compound & space group & functional & remark & result \\
\hline
Mn$_{3}$TeO$_{8}$ & P1 & r2SCAN+U & - & net magnetic moment 0.0 μB/atom \\
Ag2Zn3Al2 & C2/m & r2SCAN & - & mean Bader charge (Ag) -0.82 e; mean Bader charge (Zn) 0.02 e; mean Bader charge (Al) 0.79 e \\
Hf$_{2}$RhIn & P4/mmm & r2SCAN & metallic, and in good metals electrons carry most of the heat & bulk over shear modulus 2.41; longitudinal sound speed 4.05 km/s; transverse sound speed 2.09 km/s; mean sound speed 2.34 km/s; Debye temperature 260 K; minimum lattice thermal conductivity 0.64 W/(m K) \\
Sc$_{2}$HfP & Cmcm & r2SCAN & - & elastic constant (C11) 194 GPa; elastic constant (C12) 55.4 GPa; elastic constant (C13) 66.2 GPa; elastic constant (C22) 148 GPa; elastic constant (C23) 54.4 GPa; elastic constant (C33) 194 GPa \\
SrNi$_{2}$Si & P6$_{3}$/mmc & r2SCAN & - & interband ε2 (0.5 eV) 5.6; interband ε2 (0.75 eV) 3.4; interband ε2 (1 eV) 4.4; interband ε2 (1.25 eV) 9.2; interband ε2 (1.5 eV) 13; interband ε2 (2 eV) 10 \\
ordered BaI$_{1.5}$Br$_{0.5}$ & C2/m & r2SCAN+rVV10 & - & mean Bader charge (Ba) 1.53 e; mean Bader charge (I) -0.75 e; mean Bader charge (Br) -0.80 e \\
RhCuSn4 & I4/mcm & r2SCAN & - & theoretical band gap with spin-orbit coupling 0.00 eV \\
Al$_{4}$SnTe$_{7}$ & Pmn2$_{1}$ & r2SCAN+rVV10 & - & energy above hull 36 meV/atom; cohesive energy 3.46 eV/atom; density 4.57 g/cm³; formation energy with spin-orbit coupling -0.449 eV/atom \\